Task: estimate the HISS result for In in I4/mmm (remark: doubtful).
Answer: density of states within about 0.4 eV of the Fermi level 0.362 states/eV per atom

Q: What does DFT (PBEsol) give for a neutral Ti-on-Ru antisite (Ti_Ru) in Ti6RuCu5 in P4mm, #99 (48-atom host supercell)?
A: The density of states within about 0.4 eV of the Fermi level is 0.754 states/eV per atom.

Q: What does DFT (PBEsol) give for a neutral Ti vacancy (site 3 of 3) in Ti3Pd4Al in Pmma (32-atom cell)?
A: The density of states within about 0.4 eV of the Fermi level is 0.946 states/eV per atom, the spin polarisation near the Fermi level is 6.57 %, the net spin moment of the cell is 4.206 μB and the largest spin moment on one atom is 0.495 μB.

Q: What does HSE06 hybrid DFT give for As substituting for Si (As_Si) in Co3Al3Si in R-3m, #166 (site fraction 1/4)?
A: The density of states within about 0.4 eV of the Fermi level is 0.250 states/eV per atom, the spin polarisation near the Fermi level is 18.77 % and the largest spin moment on one atom is 0.816 μB.